formula  symmetry  system  functional  remark  result
monoclinic ordered YHf0.5Ti0.5NO2  C2  -  r²SCAN  -  mh* (harmonic average over directions) 1.178 mₑ; highest phonon frequency at q = 0 for the cell used in the calculation 874.6 cm-1
LaCoBN  P4/nmm  -  MACE-MPA-0 (machine-learned potential)  without LO-TO splitting  highest phonon wavenumber at q = 0 (without LO–TO splitting) 837 cm-1
trigonal FrAg3S2  P-3m1  -  r2SCAN+SOC  -  V/N 32 Å³ per atom
triclinic ordered Mg0.2Zn0.6Cd0.2Te  P1  -  r²SCAN  -  electron effective mass m* 0.13 mₑ
trigonal LiSi  P3m1  -  r2SCAN+D4  -  DOS near EF (about ±0.2 eV) 0.048 states/eV per atom
rhombohedral Zn7SeTe6  R3m  -  PBEsol  -  electron effective mass m* 0.11 mₑ
WPt2  Immm  -1.5% uniaxial strain along [100]  SCAN+rVV10  -  V/N 15 Å³ per atom
tetragonal B2PAs  P-4m2  at 4 GPa  r²SCAN  -  unit-cell edge length a 3.266 Å; c-axis lattice parameter 4.624 Å; calculated density 4.294 g/cm3; ⟨dNN⟩ 1.984 Å; minimum distance from As to its nearest neighbors 2.036 Å; distance from As to its farthest first-shell neighbor 2.036 Å
Ti3RhMnCo  I4/mmm  -  r²SCAN  -  ΔE_mix vs. P4/mmm Ti3RhCo2 and P4/mmm Ti3RhMn2 -6.258 meV atom⁻¹; Voigt-Reuss-Hill Poisson ratio ν_VRH 0.295; isotropic aggregate VP 6.421 km/s; vt (polycrystal) 3.462 km/s; ΘD (elastic) 481.7 K
orthorhombic Nb3In  Cmmm  -  r²SCAN  -  DOS near EF (about ±0.2 eV) 0.924 states/eV per atom; average Fermi velocity 4.422 10⁵ m/s; direction-averaged Drude plasma frequency 5.758 eV; bulk resistivity × MFP, directional mean 8.182 10⁻¹⁶ Ω m²
PtAu2  P-3m1  -  r²SCAN  -  phonon-limited basal-plane resistivity at 300 K 4.203 μΩ·cm; c-axis electron-phonon resistivity at 300 K 3.495 μΩ·cm; electron-phonon coupling strength λ 0.212; mean free path le of conduction electrons at 300 K 28.52 nm
tetragonal NaCd2GaS4  I-42m  -  N12  -  theoretical Eg 1.9 eV
Ge3Sn3C2  R3m  -  MACE-MPA-0 (machine-learned potential)  -  V/N 20 Å³ per atom
cubic W3Te  Pm-3n  -  r2SCAN-L  -  formation energy 0.9 eV atom⁻¹
tetragonal CaY2Cu  P4/mmm  -  TM  -  formation energy 0.0 eV atom⁻¹
MnPd2In  Fm-3m  -0.75% biaxial strain in the (001) plane  MACE-MPA-0 (machine-learned potential)  -  V/N 17 Å³ per atom
AlAsGeSe  P3m1  on the lattice of AlAsSiSe  optB88-vdW  without LO-TO splitting  highest phonon wavenumber at q = 0 (without LO–TO splitting) 410 cm-1
monoclinic Li2Al  C2/m  -  PET-OMAD-S (machine-learned potential)  -  formation energy -0.1 eV atom⁻¹
Li3BN2  P42/mnm  at 10 GPa  LDA  -  lowest q = 0 optical phonon frequency ν_opt (minus sign if imaginary) 83.26 cm-1
tetragonal WNb2Al  P4/mmm  -  r2SCAN+SOC  -  DOS near EF (about ±0.2 eV) 0.652 states/eV per atom; average Fermi velocity 3.052 10⁵ m/s
hexagonal Mg2HfZn6  P6/mmm  -  r2SCAN+D3(BJ)-ATM  -  DOS near EF (about ±0.2 eV) 0.400 states/eV per atom
ZnGa3  P-6m2  on the lattice of ZnAl3  r²SCAN  -  ρ0λ within the basal plane 5.022 10⁻¹⁶ Ω m²; ρλ along the c-axis 6.369 10⁻¹⁶ Ω m²
MgPtNiZn  I-4m2  -  PBEsol  -  bulk resistivity × MFP, directional mean 10.39 10⁻¹⁶ Ω m²; ρ0λ within the basal plane 12.85 10⁻¹⁶ Ω m²; ρλ along the c-axis 7.510 10⁻¹⁶ Ω m²; Voigt-Reuss-Hill Poisson ratio ν_VRH 0.324; isotropic aggregate VP 4.661 km/s; vt (polycrystal) 2.379 km/s
orthorhombic K2TeS2  Cmc2_1  -  PBEsol  doubtful  ⟨ε∞⟩ 8.003; directionally averaged long-wavelength refractive index 2.829